DFT results

We ran HSE06+TS (on r2SCAN+rVV10's structures, with its gain from restacking) on AgNb<sub>2</sub>S<sub>4</sub> in P3m1 (scheme: MBD-FI, parts: layers) and found that its HSE06 exfoliation energy E<sub>exf</sub> with TS dispersion correction is 43.8 meV/Å².